At the PET-OMAD-S (machine-learned potential) level, the scandium copper aluminum germanide Sc₃CuAl₃Ge₂ in #189 shows a volume of 17 Å³ per atom.
According to PET-OMAD-S+D3(BJ) (machine-learned potential), the lithium magnesium tin selenide Li₂MgSnSe₄ in #10 has a volume of 19 Å³ per atom.
At the GFN1-xTB (tight binding) level, ordered AlSb₀.₂₅As₀.₇₅ in #4 shows a volume of 20 Å³ per atom.
At the DFT-PBEsol level, ordered Sn₀.₅Si₀.₅O₂ in #20 shows a volume of 16 Å³ per atom.
At the PET-MAD-S 1.6+D3(BJ) (machine-learned potential) level, the silver titanium fluoride Ag₂TiF₆ in #162 shows a volume of 14 Å³ per atom.
At the DFT-r2SCAN level, the cadmium lead selenide CdPb₃Se₄ in #221 shows a volume of 28 Å³ per atom.
At the rev-vdW-DF2 level, WNi₃ intermetallic in #223 shows a volume of 12 Å³ per atom.
According to HSEsol, MnCo₂Sn₃ intermetallic in #65 (remark: doubtful: it relaxed to a cell whose proportions differ from the given one's by over 8%) has a volume of 19 Å³ per atom.